Simulation summary

1. orthorhombic HfTi$_2$SiO$_8$ [Pmmn, orthorhombic]: GAM directionally averaged hole effective mass (harmonic mean) 2.297 m_0